The (100) surface of Mg2HgZnS4 (space group I-42m) (5.7 Å film) was studied in WC, where its electron affinity equals 3.36 eV.